First-principles data

the reaction ZrCpCl3* + AlCl3* → ZrCpCl2* + AlCl4* on Al-terminated D023-ZrAl3(110) was studied in rev-vdW-DF2 (remark: further bonds break past the saddle), where its stretched Zr-Cl bond length in the TS geometry (bond breaking) equals 3.12 Å, its Cl···Al distance in the TS geometry (bond making) equals 2.54 Å, its imaginary frequency of the transition state (magnitude, rigid slab) equals 82 cm⁻¹, its net adsorbate charge at the transition state from Bader analysis equals -2.46 e and its ZPE correction to E<sub>a</sub>,fwd equals -0.01 eV. the reaction ZrCp2Cl2* + Si* → ZrCp2Cl* + SiCl* on Si-terminated ZrSi2(021) (axes c < a < b) was studied in rev-vdW-DF2 (remark: the barrier may be far too high, as the path may not begin at the reactant's lowest pose), where its stretched Zr-Cl bond length in the TS geometry (bond breaking) equals 3.06 Å, its Cl···Si distance in the TS geometry (bond making) equals 2.27 Å, its imaginary frequency of the transition state (magnitude, rigid slab) equals 87 cm⁻¹, its net adsorbate charge at the transition state from Bader analysis equals -0.22 e and its ZPE correction to E<sub>a</sub>,fwd equals 0.00 eV.